Calculated properties

| formula | symmetry | theory | formation energy [eV/atom] |
|---|---|---|---|
| Ni3InAs | P-6m2, no. 187 | DFT (r2SCAN) | -0.18 |